compound & space group & system & theory & remark & result \\
\hline
Ba$_4$InTaO$_8$ & Cmmm, no. 65 & free carriers (electrons) & HSE06 + spin-orbit coupling & - & (S²σ/τ)_max at T = 300 K 6.6 ×10¹⁰ W/(m K² s); (S²σ/τ)_max at T = 600 K 20 ×10¹⁰ W/(m K² s); (S²σ/τ)_max at T = 900 K 31 ×10¹⁰ W/(m K² s) \\
KNaThF$_6$ & P$\bar{3}$, no. 147 & p-type carriers & r²SCAN + spin-orbit coupling & The holes are so heavy that they may hop rather than move in bands, which the calculation assumes & (S²σ/τ)_max at T = 300 K 5.4 ×10¹⁰ W/(m K² s); (S²σ/τ)_max at T = 600 K 5.1 ×10¹⁰ W/(m K² s); (S²σ/τ)_max at T = 900 K 4.7 ×10¹⁰ W/(m K² s) \\
Ba$_2$CaP$_2$ & P2$_1$/c, no. 14 & free carriers (electrons) & r²SCAN + spin-orbit coupling & - & (S²σ/τ)_max at T = 300 K 6.8 ×10¹⁰ W/(m K² s); (S²σ/τ)_max at T = 600 K 13 ×10¹⁰ W/(m K² s); (S²σ/τ)_max at T = 900 K 17 ×10¹⁰ W/(m K² s) \\
BaSrAs$_2$ & P$\bar{6}$2m, no. 189 & free carriers (electrons) & HSE06 + spin-orbit coupling & - & maximum S²σ/τ at 300 K for abs(S) ≥ 100 μV/K 16 ×10¹⁰ W/(m K² s) \\
LaSF & P4/nmm, no. 129 & p-type carriers & r²SCAN + spin-orbit coupling & - & (S²σ/τ)_max at T = 300 K 11 ×10¹⁰ W/(m K² s); (S²σ/τ)_max at T = 600 K 35 ×10¹⁰ W/(m K² s); (S²σ/τ)_max at T = 900 K 61 ×10¹⁰ W/(m K² s) \\
cinnabar (HgS) & P3$_2$21, no. 154 & free carriers (electrons) & r²SCAN + spin-orbit coupling & - & maximum S²σ/τ at 300 K for abs(S) ≥ 100 μV/K 3.6 ×10¹⁰ W/(m K² s); maximum S²σ/τ at 600 K for abs(S) ≥ 100 μV/K 15 ×10¹⁰ W/(m K² s); maximum S²σ/τ at 900 K for abs(S) ≥ 100 μV/K 44 ×10¹⁰ W/(m K² s) \\
CdPo & F$\bar{4}$3m, no. 216 & p-type carriers & HSE06 + spin-orbit coupling & - & (S²σ/τ)_max at T = 300 K 3.8 ×10¹⁰ W/(m K² s); (S²σ/τ)_max at T = 600 K 11 ×10¹⁰ W/(m K² s); (S²σ/τ)_max at T = 900 K 20 ×10¹⁰ W/(m K² s) \\
Sr$_5$Sn$_2$P$_6$ & Pbam, no. 55 & p-type carriers & HSE06 + spin-orbit coupling & - & (S²σ/τ)_max at T = 300 K 14 ×10¹⁰ W/(m K² s); (S²σ/τ)_max at T = 600 K 22 ×10¹⁰ W/(m K² s); (S²σ/τ)_max at T = 900 K 27 ×10¹⁰ W/(m K² s) \\
Ba$_4$OCl$_6$ & P6$_3$mc, no. 186 & free carriers (electrons) & HSE06 + spin-orbit coupling & - & maximum S²σ/τ at 300 K for abs(S) ≥ 100 μV/K 2.7 ×10¹⁰ W/(m K² s); maximum S²σ/τ at 600 K for abs(S) ≥ 100 μV/K 13 ×10¹⁰ W/(m K² s) \\
SrAgAlF6 & P-31c & holes & HSE06 + spin-orbit coupling & The holes are so heavy that they may hop rather than move in bands, which the calculation assumes & (S²σ/τ)_max at T = 300 K 1.7 ×10¹⁰ W/(m K² s); (S²σ/τ)_max at T = 600 K 1.4 ×10¹⁰ W/(m K² s); (S²σ/τ)_max at T = 900 K 1.1 ×10¹⁰ W/(m K² s) \\
rhombohedral Bi2Te3 & R-3m & holes & r²SCAN + spin-orbit coupling & The undoped crystal's own electrons and holes change the coefficient by 10 μV/K or more up to 10¹⁹ per cm³ at 300 K, up to 10²⁰ at 600 K and up to 10²⁰ at 900 K, and the second set's often at heavier doping and lower temperature too. Those values hang on the gap, and on giving electrons and holes the same relaxation time. r2SCAN usually makes a gap too narrow. HSE06 gives these bands a gap of 0.10 eV & maximum S²σ/τ at 600 K for abs(S) ≥ 100 μV/K 30 ×10¹⁰ W/(m K² s) \\
TaO$_2$ & I4$_1$/a, no. 88 & p-type carriers & HSE06 + spin-orbit coupling & - & (S²σ/τ)_max at T = 300 K 11 ×10¹⁰ W/(m K² s); (S²σ/τ)_max at T = 600 K 20 ×10¹⁰ W/(m K² s); (S²σ/τ)_max at T = 900 K 26 ×10¹⁰ W/(m K² s) \\